Calculations on the gas-phase reaction BMe3(thf) → BMe3 + THF (thf: tetrahydrofuran) with PBE0-D3(BJ) yield a length of the B-O bond to the dissociating ligand before dissociation of 1.746 Å, a total bond order to the leaving ligand (Wiberg-Mayer analysis) of 0.49, a relaxed force constant of the breaking bond of 45 N/m, a QTAIM charge of the leaving ligand in the reactant of 0.05 e and a bond snapping energy (electronic, unrelaxed fragments) of 92 kJ/mol.